Crystal	Space group	Case	Theory	Result
orthorhombic PbZrO₃ (lead zirconium oxide)	Amm2	(100) surface plane, atoms: as cut	r2SCAN+rVV10	ionization potential (semilocal DFT) 4.97 eV; semi-local DFT electron affinity (EA) 1.91 eV
monoclinic KGd(CO₃)₂	C2/c	-	an estimate of Ce³⁺'s light (r2SCAN+U ΔSCF and a learned potential's force constants)	estimated Stokes shift for trivalent cerium 0.34 eV; estimated PL linewidth of each Ce(III) doublet component at T = 300 K 241 meV
tetragonal Zn₂GeS₄	I4̄	(110) surface plane	r2SCAN	surface formation energy 0.65 J/m²
Ba2Nb5O9	P4/mmm	interstitial C	r2SCAN	binding energy of a single interstitial C atom -0.11 eV; volume change on inserting one C atom 7.4 Å3; ΔM_tot of the cell on adding one C atom 0.00 μB